| crystal | case | method | remark | transition level below conduction band (0/-1) [eV] | transition level below conduction band (-1/-2) [eV] | transition level above valence band (0/-1) [eV] | transition level above valence band (-1/-2) [eV] |
|---|---|---|---|---|---|---|---|
| interstitial O in a-InGaZnO<sub>4</sub> cooled at a rate of 270 K ps⁻¹ | at a site where it rests at charge 0 as a peroxide ion, with O bonded to Ga at 1.90 Å, Ga at 2.04 Å, and O bonded to In at 2.31 Å, Zn at 2.31 Å, In at 2.63 Å | HSE06 | a learned potential made the glass; not checked against measurements, and a related check on crystals missed; a single hole may be bound too weakly; one site in one model | 0.34 | 1.51 | 2.10 | 0.93 |
| O_i in a-In-Ga-Zn-O (In:Ga:Zn = 2:3:1) | at the position where it settles into a peroxide moiety at charge 0, one O bridging In atoms at 2.11 and 2.17 Å, the other bridging In atoms at 2.12 and 2.12 Å | DD-PBE0 | a learned potential made the glass; not checked against measurements, and a related check on crystals missed; a single hole may be bound too weakly; one site in one model; a lower form of another sort isn't counted | 1.42 | 2.07 | 2.09 | 1.44 |